rhombohedral Sn2Ge5Se7 in R-3m, #166 by r2SCAN → volume 24 Å³/atom